Simulation summary

rhombohedral CuFe(BO3)2 (space group R-3) (start: HSE06) was studied in spin-polarised G₀W₀@HSE06, where its height of the lowest empty d state above the conduction band bottom from one-shot GW on top of HSE06 equals 0.00 eV.
monoclinic ZrTiO3 (space group P21) was studied in r2SCAN+U, where its theoretical density equals 5.69 g/cm^3 and its energy relative to competing phases equals 63 meV/atom.
zinc-blende GaAs (space group F-43m) was studied in r2SCANh, where its calculated direct band gap equals 1.49 eV, its calculated band gap in the presence of spin-orbit coupling equals 1.38 eV, its theoretical density equals 5.31 g/cm^3 and its energy relative to competing phases equals -482 meV/atom. When GaAs (F-43m) is measured, the band gap is 1.43 eV (bulk) and the density is 5.316 g/cm³ (zincblende, 300 K).
Within HSE06 hybrid DFT, rhombohedral AgInS2 (space group R-3m) is found to have a calculated direct band gap of 0.90 eV. Measurements on AgInS2 (chalcopyrite, I-42d) find a band gap of 1.9 eV (298 K, low-temperature form).